Within vdW-DF-cx, a substitutional zinc impurity at the zirconium site (Zn_Zr) in cubic perovskite BaZrO3 (substitution level 1/8) (remark: doubtful: the moment doesn't fit the electron count, so bands are partly filled on this k-mesh) is found to have a net magnetic moment of the simulation cell (spin only) of 1.366 μ_B and a maximum spin magnetic moment on a single atom of 0.168 μ_B.
YCu4Al2 (I4/mmm) was studied in SevenNet-l3i5 (machine-learned potential), where its volume equals 15 A^3/atom.
Within SG4, a substitutional nickel impurity at the platinum site (Ni_Pt) (4-fold site) in Ca2Pt3AlSi4 (C222) (substitution level 1/9) is found to have a mean density of states in a window of roughly ±0.4 eV centred on E_F of 0.369 states/eV per atom.
A substitutional silicon impurity at the indium site (Si_In) in rock-salt InAs (Fm-3m) (substitution level 1/16) was studied in optPBE-vdW (remark: doubtful), where its mean density of states in a window of roughly ±0.4 eV centred on E_F equals 0.548 states/eV per atom.
HfRuPtSi2(100) (I-4m2) (7.9 Å thick) was studied in r2SCAN, where its mean density of states in a window of roughly ±0.2 eV centred on E_F equals 0.547 states/eV per atom.
Within LDA, the (110) surface of SrMgGe3 (Cmcm) (8.5 Å film) is found to have a mean density of states in a window of roughly ±0.2 eV centred on E_F of 0.336 states/eV per atom.
Within HSE06, Ca3Ni2Sn4(010) (C2/m) (9.1 Å thick) is found to have a calculated VBM–CBM gap of 0.0 eV.
V5Mo(100) (C2/m) (11.0 Å thick) was studied in PBEsol, where its electron work function equals 4.0 eV.